First-principles data

Calculations on In$_{4}$GaAl$_{3}$Sb$_{8}$ (space group P$\bar{4}$m2, tetragonal) with PET-OMat-S (machine-learned potential) yield an elastic constant C$_{44}$ of 29.45 GPa, an isotropic Poisson ratio (VRH) of 0.276, an empirical-model Hv of 3.333 GPa, a longitudinal sound speed in the polycrystalline material of 3.797 km s⁻¹, a transverse sound velocity v$_{t}$ of the polycrystalline aggregate of 2.112 km s⁻¹ and a θ$_{D}$^el of 217.8 K.
Calculations on Ga$_{4}$BP$_{5}$ (space group R3m, rhombohedral) with PET-OMAD-S (machine-learned potential) yield an elastic constant C$_{44}$ of 45.80 GPa, an isotropic Poisson ratio (VRH) of 0.261, an empirical-model Hv of 7.650 GPa, a longitudinal sound speed in the polycrystalline material of 6.230 km s⁻¹, a transverse sound velocity v$_{t}$ of the polycrystalline aggregate of 3.542 km s⁻¹ and a θ$_{D}$^el of 445.0 K.
Calculations on BaFe$_{2}$Sb$_{2}$ (space group I4/mmm, tetragonal) with PET-OMat-S (machine-learned potential) (remark: not the ground state) yield an elastic constant C$_{44}$ of 33.83 GPa, an isotropic Poisson ratio (VRH) of 0.310, a longitudinal sound speed in the polycrystalline material of 3.603 km s⁻¹, a transverse sound velocity v$_{t}$ of the polycrystalline aggregate of 1.892 km s⁻¹ and a θ$_{D}$^el of 219.5 K.
Calculations on SrPbCu$_{2}$As$_{2}$ (space group P$\bar{3}$m1, trigonal) with HSE12 yield an elastic constant C$_{44}$ of 35.21 GPa, an isotropic Poisson ratio (VRH) of 0.252, a longitudinal sound speed in the polycrystalline material of 4.003 km s⁻¹, a transverse sound velocity v$_{t}$ of the polycrystalline aggregate of 2.305 km s⁻¹ and a θ$_{D}$^el of 271.8 K.
Calculations on TiInSeS (space group R3m, rhombohedral) with MACE-MPA-0 (machine-learned potential) yield an elastic constant C$_{44}$ of 9.03 GPa, an isotropic Poisson ratio (VRH) of 0.293, a longitudinal sound speed in the polycrystalline material of 3.420 km s⁻¹, a transverse sound velocity v$_{t}$ of the polycrystalline aggregate of 1.849 km s⁻¹ and a θ$_{D}$^el of 220.1 K.
With PBEsol, we obtain for In5P4Sb (space group I-4m2) an elastic constant C$_{44}$ of 36.37 GPa, an isotropic Poisson ratio (VRH) of 0.298, an empirical-model Hv of 4.255 GPa, a longitudinal sound speed in the polycrystalline material of 4.413 km s⁻¹, a transverse sound velocity v$_{t}$ of the polycrystalline aggregate of 2.367 km s⁻¹ and a θ$_{D}$^el of 262.1 K.
With SevenNet-l3i5 (machine-learned potential), we obtain for CaAg$_{5}$Si (space group P4/mmm, tetragonal) an elastic constant C$_{44}$ of 1.92 GPa and an isotropic Poisson ratio (VRH) of 0.442.
With PET-MAD-S 1.6 (machine-learned potential), we obtain for YSc$_{2}$InN$_{4}$ (space group P4/mmm, tetragonal) an elastic constant C$_{44}$ of 137.6 GPa, an isotropic Poisson ratio (VRH) of 0.206, a longitudinal sound speed in the polycrystalline material of 7.861 km s⁻¹, a transverse sound velocity v$_{t}$ of the polycrystalline aggregate of 4.784 km s⁻¹ and a θ$_{D}$^el of 676.6 K.